Compound  Space group  System  Method  Remark  Result  observed
B-type Sc2O3  C2/m  Cd substituting for Sc (site 2 of 3), 1 in 18  DD-PBE0  -  theoretical widest band gap in the vicinity of the Fermi level 4.360 eV; theoretical E$_{LUMO}$ − E$_{HOMO}$ 0.799 eV; total spin moment per cell 1 μB; largest atomic spin magnetic moment 0.311 μB  undoped Sc2O3 (Ia-3): band gap = 6.0 eV (approximate)
Hf$_{3}$InN  Cmcm  neutral vacancy on the In sublattice, 30-atom host supercell  PBEsol  -  D(E) averaged from about 0.4 eV below to about 0.4 eV above E$_{F}$ 0.560 states/eV per atom  -
RbTe  Pbam  Sr dopant on a Rb site, site fraction 1/16  r2SCAN  -  substitutional energy -0.26 eV  -
CaMg$_{2}$Cu$_{2}$(001) surface  C2/m  10.0 Å thick film  MS-B86bl  -  D(E) averaged from about 0.2 eV below to about 0.2 eV above E$_{F}$ 0.448 states/eV per atom  -
ScOBr  -  neutral vacancy on the Br sublattice in a sheet, 24-atom host supercell  BLYP  doubtful  ionization potential 3.88 eV  -
Sc2Bi3SbTe9  P1  neutral Te vacancy (site 4 of 9), 30-atom cell, from the pure elements  HSE06+D3(BJ)  doubtful: it includes the strain energy of another functional's geometry  formation energy 2.08 eV  -
CsRh$_{2}$As$_{2}$  I4/mmm  -  SevenNet-l3i5 (machine-learned potential)  -  ΔE$_{f}$ -0.64 eV per atom  -
Mg3Al2Cd16Te21  Cm  far pair  HSE06  -  theoretical widest band gap in the vicinity of the Fermi level 1.172 eV; theoretical E$_{LUMO}$ − E$_{HOMO}$ 0.000 eV  -